With HSE06 hybrid DFT, we obtain for the (100) surface of BaNd2PtO5 (P4/mbm) (ending in Nd over 2 O, from the bulk band edges) (remark: The ionisation energy lies outside the usual range, so it may be wrong; 4f levels left out) an IP of 1.91 eV.